Calculated properties

* (100) orthorhombic ordered BaSe0.8Te0.2 surface (Immm), 9.4 Å slab: r2SCAN+D3(BJ)-ATM (remark: doubtful: it includes the strain energy of another functional's geometry) surface energy 0.7 J m⁻²
* SiO2 (C2/m), Fe substituting for Si (site 1 of 3), 1 in 12: r²SCAN cell spin magnetic moment 4 μB, largest local spin magnetic moment μ_spin 3.096 μB
* monoclinic Ga3Al3NAs5 (Pm), neutral As vacancy defect (Vac_As) (site 4 of 5), 24-atom host supercell: vdW-DF3-opt1 density of states N(E) averaged over approximately E_F ± 0.4 eV 0.116 states/eV per atom
* monoclinic BaIrO3 (C2/m), Pb substituting for Ir (site 4 of 4), 1 in 6: HSE06 cell spin magnetic moment 3 μB, largest local spin magnetic moment μ_spin 0.769 μB
* V2W3N5 (P-6m2), Ti substituting for V, 1 in 8: PET-MAD-S 1.6 (machine-learned potential) substitution energy E_sub -1.3 eV
* roquesite (CuInS2): WC theoretical HOMO-LUMO gap 0.126 eV
* Mg2AgGaS4 (I-42m), (100) surface, 5.7 Å film: r²SCAN avg. NN distance r_NN 2.279 Å, slab thickness between the outermost nuclei 5.929 Å, minimum atomic pair distance r_min 2.178 Å
* cubic Cs2HgF6 (Fm-3m): HSE06 (remark: doubtful: it includes the strain energy of another functional's geometry) ΔH_f -1.7 eV/atom
* TaNbV2O6 (R3), Ti substituting for V (site 1 of 2), 1 in 8: r²SCAN (remark: doubtful) unit cell dimension a 5.126 Å, lattice parameter c 14.67 Å, mean dopant-site bond length (CN = 6) 2.062 Å, ΔV_atom/V_atom 0.327 %
* (100) orthorhombic VNbO4 surface (Cmm2), 13.1 Å slab: GGA-PBEsol density of states N(E) averaged over approximately E_F ± 0.2 eV 0.450 states/eV per atom, spin polarization near E_F 58.23 %, largest local spin magnetic moment μ_spin 1.337 μB
* orthorhombic Pd3Ag5 (Cmmm), neutral Pd on the Ag site (Pd_Ag) (site 3 of 3), 32-atom host supercell: WC density of states N(E) averaged over approximately E_F ± 0.4 eV 0.511 states/eV per atom
* trigonal ordered InSe0.75S0.25 (P3m1), Br substitutional on Se (Br_Se) (site 3 of 3), 8.33% Br doping: vdW-DF-C09 (remark: doubtful: the moment doesn't fit the electron count, so bands are partly filled on this k-mesh) cell spin magnetic moment 0.555 μB, largest local spin magnetic moment μ_spin 0.082 μB
* orthorhombic ordered Cd0.75Zn0.25S0.25Te0.75 (Amm2): HSE06 theoretical widest DOS gap near the Fermi level E_F 0.848 eV, theoretical HOMO-LUMO gap 0.848 eV
* monoclinic Ti5CrN6 (C2/m): BLYP (remark: not the ground state; doubtful: it includes the strain energy of another functional's geometry) ΔH_f -1.7 eV/atom
* orthorhombic SrMgCu10 (Pmmm), neutral Cu vacancy defect (Vac_Cu) (site 3 of 5), 24-atom supercell, referenced to the pure elements: r²SCAN energy of formation 0.9 eV
* MoPd9Ag2 (P4/mmm), neutral O interstitial, 24-atom cell: r²SCAN largest host-atom relaxation distance 0.111 Å
* ZnInAsSe (R3m), (11-20) surface, 8.3 Å film: HISS theoretical band gap E_g 2.3 eV
* trigonal CoCu3In6 (P3m1): GGA-PBEsol K_0 91 GPa
* cubic MgYIr4 (F-43m): r²SCAN density of states N(E) averaged over approximately E_F ± 0.4 eV 0.754 states/eV per atom
* (100) tetragonal Ti2Ga5 surface (P4/mbm), 18.1 Å slab: GGA-PBEsol WF 3.9 eV
* monoclinic Pb2CoTeO6 (C2/m), neutral O vacancy defect (Vac_O) (site 1 of 2), 30-atom host supercell: HSE06 average outward relaxation of the first-neighbor shell around the defect 0.024 Å, largest host-atom relaxation distance 0.206 Å
* tetragonal Ca3LaPd4 (P4/mmm): GGA-PBEsol density of states N(E) averaged over approximately E_F ± 0.4 eV 0.382 states/eV per atom
* (11-20) rhombohedral RuRh2Pd surface (R-3m), 5.4 Å slab: HSE06 (remark: doubtful: it includes the strain energy of another functional's geometry) surface energy 2.5 J m⁻²
* LiNbO3-type ZnGeO3 (R3c), Re substituting for Ge, 1 in 8: HSE06 substitution energy E_sub 1.2 eV